Computed values

1. KMo2Br7 in Cmcm: r2SCAN+rVV10 formation energy from the elements -1.0 eV/atom
2. MgPdF6 in P-1: r2SCAN+rVV10 net spin moment 0.0 μB/atom
3. Ti2VC3 in I4/mmm: r2SCAN bulk modulus B0 281 GPa
4. HfZrO2 in P-6: r2SCAN modulus of elasticity in shear 133 GPa, E 331 GPa
5. TaBe4C3 in P3m1: r2SCAN formation energy from the elements -0.3 eV/atom
6. Ni5PtZn2 in I4/mmm: r2SCAN density ρ 10.90 g/cm3, E_compound − E_competing phases 59 meV atom⁻¹, E_coh 4.15 eV/atom, DOS(EF) 0.62 per eV per atom
7. CsFeMoBr6 in C2: r2SCAN+U net spin moment 0.0 μB/atom
8. Na4NiO4 in P-42_1c: r2SCAN density ρ 3.11 g/cm3, E_compound − E_competing phases 71 meV atom⁻¹, E_coh 3.56 eV/atom, DOS(EF) 0.23 per eV per atom
9. LaCoGe in P4/nmm: r2SCAN density ρ 7.08 g/cm3, E_compound − E_competing phases 37 meV atom⁻¹, E_coh 4.78 eV/atom, DOS(EF) 0.44 per eV per atom
10. AgICl8 in C2/c: PBE formation energy from the elements -0.2 eV/atom
11. Ba2CdAs2 in Cmc21: PBE density ρ 5.36 g/cm3, E_compound − E_competing phases -66 meV atom⁻¹, E_coh 3.06 eV/atom
12. ZrI2Cl in Pmm2: r2SCAN+rVV10 mean atomic volume 35 A^3/atom
13. Pa2O5 (protactinium(V) oxide) in I4/m: r2SCAN mean atomic volume 14 A^3/atom
14. CaLaCo4Zn6 in Cmmm: r2SCAN net spin moment 0.0 μB/atom
15. HfIrGe in Pnma: PBE density ρ 14.65 g/cm3, E_compound − E_competing phases -79 meV atom⁻¹, E_coh 6.64 eV/atom, DOS(EF) 0.64 per eV per atom
16. antifluorite sodium telluride: r2SCAN bulk modulus B0 21 GPa